Computed values

Pb2W in #180 | DFT-PBE | a 5.572 Å | unit cell dimension c 7.628 Å | ρ 14.53 g/cc | ⟨dNN⟩ 2.995 Å | shortest W nearest-neighbour distance 2.995 Å | longest W–X distance (X = first-shell neighbor) 3.244 Å
ordered Mg0.5Cd0.5Se0.25Te0.75 in #42 | DFT-r2SCAN | a 9.055 Å | lattice constant b 9.061 Å | unit cell dimension c 12.71 Å | ρ 4.683 g/cc | ⟨dNN⟩ 2.690 Å